We ran r2SCAN on coesite (SiO2) in C2/c and found that its shortest Si–neighbor distance in the first coordination shell is 1.599 Å and its largest Si–ligand distance in the first coordination shell is 1.625 Å.

When Si5Ge7 in Cm is calculated with PBEsol, the shortest Si–neighbor distance in the first coordination shell is 2.377 Å and the largest Si–ligand distance in the first coordination shell is 2.417 Å.

We ran PBEsol on monoclinic RuNiGeSi in P21, #4 and found that its shortest Si–neighbor distance in the first coordination shell is 2.402 Å and its largest Si–ligand distance in the first coordination shell is 2.976 Å.

We ran PBEsol on monoclinic La5Si5I3 in C2/m, #12 and found that its shortest Si–neighbor distance in the first coordination shell is 2.357 Å and its largest Si–ligand distance in the first coordination shell is 2.454 Å.

When monoclinic GeSi2O6 in C2, #5 is calculated with PBE, the shortest Si–neighbor distance in the first coordination shell is 1.627 Å and the largest Si–ligand distance in the first coordination shell is 1.637 Å.

We ran PBE on TaVMoSi6 in P2 and found that its shortest Si–neighbor distance in the first coordination shell is 2.502 Å and its largest Si–ligand distance in the first coordination shell is 3.260 Å.

When GeSi2N4 in Pm is calculated with PBE, the shortest Si–neighbor distance in the first coordination shell is 1.733 Å and the largest Si–ligand distance in the first coordination shell is 1.780 Å.

When monoclinic ordered TiSi0.5Ge0.5 in C2/m, #12 is calculated with PBEsol, the shortest Si–neighbor distance in the first coordination shell is 2.592 Å and the largest Si–ligand distance in the first coordination shell is 3.028 Å.

We ran PBE on monoclinic PtNi3Ge2Si2 in Pm, #6 and found that its shortest Si–neighbor distance in the first coordination shell is 2.259 Å and its largest Si–ligand distance in the first coordination shell is 2.791 Å.

We ran r2SCAN on monoclinic ordered Hf0.5Ti0.5VSi4 in Cm, #8 and found that its shortest Si–neighbor distance in the first coordination shell is 2.360 Å and its largest Si–ligand distance in the first coordination shell is 3.214 Å.

We ran PBEsol on monoclinic CSi2N4 in P21/m, #11 and found that its shortest Si–neighbor distance in the first coordination shell is 1.706 Å and its largest Si–ligand distance in the first coordination shell is 1.752 Å.

We ran PBE on monoclinic ordered PtNiSi0.5Ge1.5 in Pm, #6 and found that its shortest Si–neighbor distance in the first coordination shell is 2.341 Å and its largest Si–ligand distance in the first coordination shell is 2.927 Å.

When monoclinic MgSiO3 in C2/m, #12 is calculated with LDA, the shortest Si–neighbor distance in the first coordination shell is 1.592 Å and the largest Si–ligand distance in the first coordination shell is 1.697 Å.

We ran PBE on Pt2Ni2GeSi3 in Pm and found that its shortest Si–neighbor distance in the first coordination shell is 2.278 Å and its largest Si–ligand distance in the first coordination shell is 2.723 Å.

When monoclinic Si5C7 in Cm, #8 is calculated with r2SCAN, the shortest Si–neighbor distance in the first coordination shell is 1.785 Å and the largest Si–ligand distance in the first coordination shell is 2.769 Å.

We ran LDA on monoclinic GaGeSiO6 in P2, #3 and found that its shortest Si–neighbor distance in the first coordination shell is 1.603 Å and its largest Si–ligand distance in the first coordination shell is 1.613 Å.